| formula | system | functional | remark | transition level above valence band of monolayer WS2 (+3/+2) [eV] |
|---|---|---|---|---|
| a W vacancy near the interface of amorphous HfO2 on monolayer WS2 | 3.1 Å into the monolayer WS2 from interface 2, at a site bonded to 6 S | HISS | one site in one model; includes a wider rearrangement of the stack; not converged with the cell's size; the same calculation in HSE06 missed its lab check | 0.40 |